Crystal & Case & Theory & r$_{min}$(Pd–Mo) measured from the solute [Å] & q$_{Bader}$ of the Pd solute [e] & Voronoi volume of the Pd solute [Å³] \\
\hline
Pd solute at the Σ11 (332)/[1$\bar{1}$0] symmetrical tilt grain boundary of bcc Mo & most energetically favourable site, 1 impurity atom per 0.93 nm² & r2SCAN meta-GGA & 2.56 & -1.03 & 15.7 \\